Simulation summary

[DFT-r2SCAN] HgZn2PuO6 (space group P1): magnetisation = 0.17 T
[r2SCAN shifted to the HSE06 gap] ZnNbF6 (space group P-1): theoretical onset above band gap = 0.15 eV, onset of direct absorption at 10 per μm = 7.78 eV, direct absorption at 589 nm = 0.00 per μm, efficiency of an ideal solar cell 0.5 μm thick by direct absorption = 6.1 %
[r2SCAN shifted to the HSE06 gap + spin-orbit coupling] ordered Ba0.5Sr0.5Te (space group P4/mmm): refractive index at 589 nm (across c) = 2.55, refractive index at 589 nm (along c) = 2.54
[DFT-r2SCAN] Sr2TiO(AsO4)2 (space group Cc): distance to the next valence band = 0.00 eV